First-principles data

| Crystal | Symmetry | Functional | ρ [g/cm^3] | Energy relative to competing phases [meV/atom] | Atomisation energy per atom [eV/atom] | N(EF) [per eV per atom] |
|---|---|---|---|---|---|---|
| Zr3Sb | P42/n | DFT-r2SCAN | 7.08 | 13 | 5.47 | 0.65 |